DFT results

hexagonal Nb2MoCN2 (P-6m2, No. 187), In-for-Mo substitution, site fraction 1/4 by SCAN (remark: doubtful: it includes the strain energy of another functional's geometry) → substitution energy 3.80 eV